Relaxed structures from a DFT study of these cases:
- W in place of one Ta atom 0.6 Å below the N-terminated ε-TaN(10-11) surface
- W in place of one Ta atom 0.9 Å below the N-terminated ε-TaN(10-11) surface
- W in place of one Ta atom 3.3 Å below the N-terminated ε-TaN(10-11) surface
- W in place of one Ta atom 3.7 Å below the N-terminated ε-TaN(10-11) surface

They can include metastable forms, forms that only their symmetry keeps from distorting, and reference structures, such as a clean host or a free molecule. Many lattices were held, and may come from another functional. Learned potentials proposed many of the starting structures, and made any amorphous part.

A slab (45 N, 44 Ta and 1 W atoms), relaxed in rev-vdW-DF2 with the first 33 atoms held:
90
Lattice="9.488 0 0 -3.4012 8.8574 0 0 0 25.2" pbc="T T F"
N 0.359 2.33 5.5
N 5.551 5.282 5.5
N 1.255 8.235 5.5
Ta 6.535 0.306 6.053
Ta 2.239 3.258 6.053
Ta -2.057 6.211 6.053
Ta 0.359 0.523 6.462
N 7.238 2.316 6.462
Ta 5.551 3.475 6.462
N 2.942 5.268 6.462
Ta 1.254 6.428 6.462
N -1.355 8.221 6.462
Ta 3.671 0.74 6.87
Ta -0.625 3.692 6.87
Ta 4.566 6.645 6.87
N 3.864 2.828 7.423
N -0.433 5.78 7.423
N 4.759 8.732 7.423
N 5.551 0.68 7.949
N 1.254 3.633 7.949
N 6.446 6.585 7.949
Ta 7.431 1.608 8.502
Ta 3.134 4.561 8.502
Ta -1.162 7.513 8.502
N 2.942 0.666 8.91
Ta 1.254 1.825 8.91
N -1.355 3.619 8.91
Ta 6.446 4.778 8.91
N 3.837 6.571 8.91
Ta 2.15 7.73 8.91
Ta 4.566 2.043 9.318
Ta 0.27 4.995 9.318
Ta 5.462 7.948 9.318
N -0.429 1.178 9.878
N 4.762 4.132 9.876
N 0.467 7.084 9.879
N 6.445 1.979 10.404
N 2.148 4.931 10.406
N -2.147 7.885 10.405
Ta 4.029 5.867 10.95
Ta 8.327 2.914 10.951
Ta -0.265 8.82 10.953
Ta 6.449 0.176 11.362
N 3.838 1.971 11.366
Ta 2.153 3.126 11.361
N -0.458 4.923 11.367
Ta -2.143 6.08 11.36
N 4.731 7.877 11.366
Ta 0.274 0.396 11.778
Ta 5.465 3.348 11.771
Ta 1.167 6.301 11.778
N 0.466 2.486 12.324
N 5.656 5.442 12.319
N 1.361 8.392 12.326
N 2.157 0.338 12.853
N 7.347 3.291 12.85
N 3.048 6.237 12.851
Ta 4.037 1.268 13.418
Ta -0.262 4.218 13.418
Ta 4.916 7.172 13.415
N 9.031 0.314 13.817
Ta 7.354 1.478 13.809
N 4.743 3.269 13.809
Ta 3.059 4.427 13.809
N 0.443 6.213 13.821
Ta -1.242 7.379 13.804
Ta 1.163 1.696 14.231
Ta 6.355 4.655 14.225
Ta 2.056 7.599 14.233
N 6.551 6.752 14.732
N 5.662 0.84 14.761
N 1.363 3.79 14.761
N 3.041 1.604 15.291
N -1.256 4.543 15.291
N 3.934 7.499 15.3
Ta 4.962 2.649 15.893
Ta 0.643 5.589 15.902
Ta 5.836 8.527 15.889
Ta 8.192 2.714 16.244
Ta 3.902 5.653 16.231
Ta -0.404 8.627 16.238
N 0.437 1.662 16.291
N 5.647 4.628 16.289
N 1.322 7.587 16.284
W -2.175 6.047 16.48
Ta 6.376 0.141 16.564
Ta 2.085 3.084 16.562
N 6.53 2.038 17.123
N 2.231 4.987 17.112
N -2.053 7.894 17.092

A slab (45 N, 44 Ta and 1 W atoms), relaxed in rev-vdW-DF2 with the first 33 atoms held:
90
Lattice="9.488 0 0 -3.4012 8.8574 0 0 0 25.2" pbc="T T F"
N 0.359 2.33 5.5
N 5.551 5.282 5.5
N 1.255 8.235 5.5
Ta 6.535 0.306 6.053
Ta 2.239 3.258 6.053
Ta -2.057 6.211 6.053
Ta 0.359 0.523 6.462
N 7.238 2.316 6.462
Ta 5.551 3.475 6.462
N 2.942 5.268 6.462
Ta 1.254 6.428 6.462
N -1.355 8.221 6.462
Ta 3.671 0.74 6.87
Ta -0.625 3.692 6.87
Ta 4.566 6.645 6.87
N 3.864 2.828 7.423
N -0.433 5.78 7.423
N 4.759 8.732 7.423
N 5.551 0.68 7.949
N 1.254 3.633 7.949
N 6.446 6.585 7.949
Ta 7.431 1.608 8.502
Ta 3.134 4.561 8.502
Ta -1.162 7.513 8.502
N 2.942 0.666 8.91
Ta 1.254 1.825 8.91
N -1.355 3.619 8.91
Ta 6.446 4.778 8.91
N 3.837 6.571 8.91
Ta 2.15 7.73 8.91
Ta 4.566 2.043 9.318
Ta 0.27 4.995 9.318
Ta 5.462 7.948 9.318
N -0.429 1.179 9.878
N 4.763 4.132 9.878
N 0.466 7.084 9.878
N 6.445 1.98 10.405
N 2.149 4.932 10.406
N -2.148 7.885 10.406
Ta 8.327 2.915 10.951
Ta 4.03 5.868 10.951
Ta -0.267 8.819 10.951
Ta 6.45 0.176 11.36
N 3.838 1.972 11.367
Ta 2.153 3.127 11.361
N -0.458 4.924 11.368
Ta -2.143 6.079 11.36
N 4.733 7.877 11.369
Ta 0.272 0.395 11.777
Ta 5.464 3.35 11.776
Ta 1.167 6.301 11.775
N 0.466 2.489 12.322
N 5.658 5.441 12.323
N 1.36 8.393 12.323
N 3.051 6.238 12.85
N 2.154 0.338 12.854
N 7.345 3.29 12.85
Ta 4.032 1.266 13.417
Ta -0.265 4.217 13.422
Ta 4.929 7.17 13.421
N 9.035 0.316 13.817
Ta 7.352 1.479 13.804
N 4.737 3.264 13.814
Ta 3.057 4.426 13.809
N 0.445 6.217 13.815
Ta -1.231 7.387 13.815
Ta 1.156 1.704 14.229
Ta 6.354 4.651 14.229
Ta 2.064 7.598 14.22
N 5.658 0.835 14.75
N 1.361 3.789 14.763
N 6.559 6.748 14.758
N 3.035 1.569 15.3
N -1.26 4.559 15.302
N 3.929 7.499 15.301
Ta 4.933 2.629 15.892
Ta 0.655 5.588 15.897
Ta 5.834 8.552 15.889
Ta 8.161 2.706 16.232
Ta 3.893 5.653 16.236
W -0.408 8.579 16.165
N 0.413 1.684 16.278
N 5.634 4.621 16.286
N 1.312 7.582 16.272
Ta 6.364 0.13 16.553
Ta 2.085 3.072 16.563
Ta -2.214 6.042 16.558
N 6.506 2.031 17.119
N 2.229 4.983 17.116
N -2.019 7.98 17.064

A slab (45 N, 44 Ta and 1 W atoms), relaxed in rev-vdW-DF2 with the first 33 atoms held:
90
Lattice="9.488 0 0 -3.4012 8.8574 0 0 0 25.2" pbc="T T F"
N 0.359 2.33 5.5
N 5.551 5.282 5.5
N 1.255 8.235 5.5
Ta 6.535 0.306 6.053
Ta 2.239 3.258 6.053
Ta -2.057 6.211 6.053
Ta 0.359 0.523 6.462
N 7.238 2.316 6.462
Ta 5.551 3.475 6.462
N 2.942 5.268 6.462
Ta 1.254 6.428 6.462
N -1.355 8.221 6.462
Ta 3.671 0.74 6.87
Ta -0.625 3.692 6.87
Ta 4.566 6.645 6.87
N 3.864 2.828 7.423
N -0.433 5.78 7.423
N 4.759 8.732 7.423
N 5.551 0.68 7.949
N 1.254 3.633 7.949
N 6.446 6.585 7.949
Ta 7.431 1.608 8.502
Ta 3.134 4.561 8.502
Ta -1.162 7.513 8.502
N 2.942 0.666 8.91
Ta 1.254 1.825 8.91
N -1.355 3.619 8.91
Ta 6.446 4.778 8.91
N 3.837 6.571 8.91
Ta 2.15 7.73 8.91
Ta 4.566 2.043 9.318
Ta 0.27 4.995 9.318
Ta 5.462 7.948 9.318
N -0.43 1.179 9.876
N 4.763 4.132 9.878
N 0.468 7.084 9.88
N 6.446 1.979 10.404
N 2.15 4.932 10.41
N -2.147 7.889 10.404
Ta 8.326 2.92 10.946
Ta 4.028 5.864 10.955
Ta -0.265 8.82 10.951
Ta 6.442 0.177 11.365
N 3.847 1.971 11.368
Ta 2.158 3.124 11.358
N -0.457 4.933 11.363
Ta -2.141 6.087 11.364
N 4.725 7.874 11.367
Ta 0.266 0.394 11.768
Ta 5.471 3.348 11.775
Ta 1.17 6.301 11.782
N 0.46 2.496 12.301
N 5.662 5.438 12.323
N 1.356 8.395 12.329
N 2.144 0.351 12.827
N 7.353 3.291 12.843
N 3.049 6.218 12.866
Ta 4.022 1.274 13.43
Ta -0.261 4.234 13.411
Ta 4.922 7.158 13.416
N 9.019 0.309 13.803
Ta 7.337 1.483 13.81
N 4.772 3.244 13.817
Ta 3.067 4.382 13.83
N 0.439 6.24 13.829
Ta -1.238 7.417 13.816
Ta 1.138 1.705 14.191
Ta 6.373 4.652 14.223
Ta 2.058 7.612 14.23
N 5.635 0.848 14.795
N 1.324 3.795 14.752
N 6.567 6.75 14.758
N -1.233 4.574 15.303
N 3.941 7.483 15.287
Ta 5.009 2.604 15.898
Ta 0.685 5.587 15.89
Ta 5.852 8.553 15.862
N 0.434 1.669 16.219
Ta 8.194 2.713 16.22
Ta 3.906 5.63 16.213
N 5.67 4.593 16.293
N 1.306 7.628 16.286
W -0.4 8.656 16.265
Ta 2.145 2.953 16.513
Ta 6.465 0.106 16.562
Ta -2.18 6.047 16.552
N 3.498 1.553 17.059
N 2.278 4.908 17.085
N -2.009 7.968 17.078
N 6.597 1.985 17.156

A slab (45 N, 44 Ta and 1 W atoms), relaxed in rev-vdW-DF2 with the first 33 atoms held:
90
Lattice="9.488 0 0 -3.4012 8.8574 0 0 0 25.2" pbc="T T F"
N 0.359 2.33 5.5
N 5.551 5.282 5.5
N 1.255 8.235 5.5
Ta 6.535 0.306 6.053
Ta 2.239 3.258 6.053
Ta -2.057 6.211 6.053
Ta 0.359 0.523 6.462
N 7.238 2.316 6.462
Ta 5.551 3.475 6.462
N 2.942 5.268 6.462
Ta 1.254 6.428 6.462
N -1.355 8.221 6.462
Ta 3.671 0.74 6.87
Ta -0.625 3.692 6.87
Ta 4.566 6.645 6.87
N 3.864 2.828 7.423
N -0.433 5.78 7.423
N 4.759 8.732 7.423
N 5.551 0.68 7.949
N 1.254 3.633 7.949
N 6.446 6.585 7.949
Ta 7.431 1.608 8.502
Ta 3.134 4.561 8.502
Ta -1.162 7.513 8.502
N 2.942 0.666 8.91
Ta 1.254 1.825 8.91
N -1.355 3.619 8.91
Ta 6.446 4.778 8.91
N 3.837 6.571 8.91
Ta 2.15 7.73 8.91
Ta 4.566 2.043 9.318
Ta 0.27 4.995 9.318
Ta 5.462 7.948 9.318
N -0.428 1.179 9.879
N 4.762 4.132 9.877
N 0.465 7.084 9.882
N 6.445 1.981 10.404
N 2.148 4.934 10.406
N -2.146 7.884 10.41
Ta 8.327 2.915 10.95
Ta 4.03 5.868 10.949
Ta -0.265 8.819 10.952
Ta 6.453 0.176 11.358
N 3.836 1.97 11.367
Ta 2.153 3.128 11.358
N -0.459 4.926 11.369
Ta -2.139 6.084 11.37
N 4.738 7.876 11.368
Ta 0.273 0.397 11.778
Ta 5.464 3.35 11.772
Ta 1.168 6.303 11.776
N 0.468 2.486 12.321
N 5.659 5.443 12.321
N 1.365 8.394 12.318
N 7.346 3.293 12.849
N 3.046 6.239 12.849
N 2.156 0.31 12.864
Ta 4.034 1.267 13.413
Ta -0.267 4.215 13.42
Ta 4.922 7.173 13.417
N 9.028 0.315 13.81
Ta 7.349 1.477 13.804
N 4.739 3.265 13.809
Ta 3.057 4.426 13.804
N 0.418 6.228 13.812
W -1.241 7.372 13.8
Ta 1.16 1.696 14.221
Ta 6.354 4.649 14.224
Ta 2.056 7.602 14.222
N 6.572 6.755 14.737
N 5.652 0.835 14.754
N 1.359 3.789 14.751
N 3.033 1.593 15.281
N -1.258 4.542 15.298
N 3.931 7.499 15.288
Ta 4.941 2.638 15.889
Ta 0.645 5.589 15.89
Ta 5.823 8.547 15.89
Ta 8.175 2.693 16.227
Ta 3.883 5.654 16.225
Ta -0.426 8.596 16.195
N 0.436 1.669 16.275
N 5.627 4.628 16.275
N 1.318 7.578 16.268
Ta -2.211 6.041 16.535
Ta 6.378 0.132 16.554
Ta 2.077 3.084 16.552
N 6.515 2.033 17.114
N 2.222 4.985 17.109
N -2.074 7.944 17.095

A slab (45 N, 44 Ta and 1 W atoms), relaxed in rev-vdW-DF2 with the first 33 atoms held:
90
Lattice="9.488 0 0 -3.4012 8.8574 0 0 0 25.2" pbc="T T F"
N 0.359 2.33 5.5
N 5.551 5.282 5.5
N 1.255 8.235 5.5
Ta 6.535 0.306 6.053
Ta 2.239 3.258 6.053
Ta -2.057 6.211 6.053
Ta 0.359 0.523 6.462
N 7.238 2.316 6.462
Ta 5.551 3.475 6.462
N 2.942 5.268 6.462
Ta 1.254 6.428 6.462
N -1.355 8.221 6.462
Ta 3.671 0.74 6.87
Ta -0.625 3.692 6.87
Ta 4.566 6.645 6.87
N 3.864 2.828 7.423
N -0.433 5.78 7.423
N 4.759 8.732 7.423
N 5.551 0.68 7.949
N 1.254 3.633 7.949
N 6.446 6.585 7.949
Ta 7.431 1.608 8.502
Ta 3.134 4.561 8.502
Ta -1.162 7.513 8.502
N 2.942 0.666 8.91
Ta 1.254 1.825 8.91
N -1.355 3.619 8.91
Ta 6.446 4.778 8.91
N 3.837 6.571 8.91
Ta 2.15 7.73 8.91
Ta 4.566 2.043 9.318
Ta 0.27 4.995 9.318
Ta 5.462 7.948 9.318
N -0.429 1.178 9.878
N 4.762 4.13 9.88
N 0.466 7.087 9.88
N 6.442 1.98 10.408
N 2.148 4.934 10.405
N -2.145 7.886 10.407
Ta 4.03 5.87 10.949
Ta -0.266 8.821 10.95
Ta 8.327 2.915 10.95
Ta 6.452 0.173 11.356
N 3.833 1.972 11.383
Ta 2.152 3.128 11.357
N -0.459 4.924 11.367
Ta -2.144 6.079 11.36
N 4.735 7.877 11.367
Ta 0.274 0.399 11.773
Ta 5.459 3.349 11.776
Ta 1.164 6.302 11.776
N 0.469 2.486 12.322
N 5.656 5.437 12.322
N 1.364 8.413 12.325
N 7.343 3.285 12.849
N 3.046 6.245 12.848
N 2.174 0.336 12.861
W 4.029 1.27 13.413
Ta -0.265 4.217 13.418
Ta 4.927 7.169 13.418
N 9.038 0.314 13.81
Ta 7.353 1.474 13.806
N 4.722 3.253 13.802
Ta 3.056 4.43 13.803
N 0.441 6.223 13.812
Ta -1.243 7.377 13.805
Ta 1.167 1.694 14.223
Ta 6.356 4.645 14.225
Ta 2.057 7.612 14.22
N 5.649 0.843 14.734
N 1.362 3.788 14.751
N 6.55 6.738 14.755
N 3.05 1.587 15.263
N -1.258 4.549 15.293
N 3.929 7.508 15.287
Ta 4.936 2.635 15.886
Ta 0.648 5.593 15.889
Ta 5.841 8.54 15.894
Ta 8.184 2.7 16.223
Ta 3.886 5.661 16.222
Ta -0.416 8.613 16.229
N 0.445 1.67 16.274
N 5.62 4.621 16.276
N 1.321 7.583 16.271
Ta 6.374 0.137 16.55
Ta 2.092 3.09 16.55
Ta -2.218 6.036 16.557
N 6.522 2.037 17.104
N 2.231 4.987 17.112
N -2.069 7.94 17.115
